1. Fm-3m ThO2(110) on C2/c ZrMo2O8(001): r²SCAN+rVV10 with HSE06 band edges valence offset (film less substrate) 0.73 eV, conduction offset (film less substrate) 2.44 eV
2. film of I-42d AgAlTe2 (110) on P-4m2 CdZnTe2 (112) [zincblende (110)], coincidence cell 2: r²SCAN+rVV10 (remark: not checked against measurements) valence offset (film less substrate) 0.00 eV, conduction offset (film less substrate) 0.46 eV
3. P-3m1 Pr2O2S(01-11) on R-3m RbHoSe2(10-11): r²SCAN+rVV10 with HSE06 band edges (remark: 4f levels left out) valence offset (film less substrate) -0.99 eV, conduction offset (film less substrate) 0.32 eV
4. P-43n Ag3PO4(110) on Fd-3m ZnGa2O4(110): r²SCAN+rVV10 with HSE06 band edges valence offset (film less substrate) 0.78 eV, conduction offset (film less substrate) -1.87 eV